Simulation summary

With PBEsol ΔSCF on r²SCAN+rVV10 geometries, we obtain for a surface In atom (bonded to 5 O, and to N of the adsorbate; 1.2 Å below the adsorbate-free surface's top heavy atom) beside the adsorbed product of the step OH* + aniline → NHPh* + H2O on hydroxylated bixbyite In2O3(111), with 3.4 bridging OH per nm² (coverage 0.56 per nm²) (remark: its calibration, in a metal, may not carry over; the product may have lower forms) an In 3d5/2 binding energy (referenced to the vacuum level of the adsorbate-free surface, calibrated to one measured line) of 448.31 eV.